Simulation summary

Compound, Symmetry, System, Method, Remark, Result
OH⁻-mediated Si–Ge bond scission in the SiGe model cluster SiH(GeH3)F-GeH3 in water, -, "microsolvated by 3 extra waters, 1 mol/L etchant, associative route", LC-ωPBE-D3(BJ)/SMD//B3LYP-D4, this method missed its lab check; the change with temperature is unreliable; ωB97M-V's barriers for Ge and SiGe are far above those from measured etch rates, decadic logarithm of the Eyring–Polanyi rate per bond in s⁻¹ at 80 °C with etchant at 1 mol dm⁻³ 6.1
dissociation of adsorbed CH3CH2I into adsorbed C2H5 and I on CO-precovered Mo(110) (10.7 CO per nm²), -, 1.12 nm² of surface per periodic cell, optB88-vdW//rev-vdW-DF2, not checked against measurements, "energy change of the surface reaction, each species adsorbed on its own -0.59 eV"
TiSi2, Cmcm, "interstitial cobalt (Co_i) diffusion, a < c < b", r2SCAN, not checked against measurements, "E_m along [100] 3.84 eV; in-plane (010) migration barrier, upper bound 3.94 eV; upper bound on the migration barrier for three-dimensional diffusion 3.96 eV; formation energy of the highest transition state for Co migration, referenced to bulk Co 3.56 eV"
F-43m SiGe containing 3.7×10²⁰ cm⁻³ of Mn_Ge defects (1.56% of Ge sites), -, "ordered alloy, periodic dopants in charge state q = 0, undoped lattice parameters from r2SCAN, w/o SOC", TASK on r²SCAN geometries, not checked against measurements; its carriers are neither clearly free nor bound; the valence band edge is ill-defined, shift due to doping of the lowest-energy majority-spin level arising from the splitting of the valence band maximum (VBM) -0.241 eV; spectral weight of the lowest level of the split valence band edge (majority spin) 55 %; energy of the second-lowest majority-spin VBM-derived level relative to the undoped VBM 0.490 eV; host VBM character of the second-lowest VBM-derived majority-spin level 43 %